formula  symmetry  theory  electronic density of states near the Fermi level (within about 0.2 eV) [states/eV per atom]
Hf3N4Nb  P-6m2  r2SCAN+SOC  0.343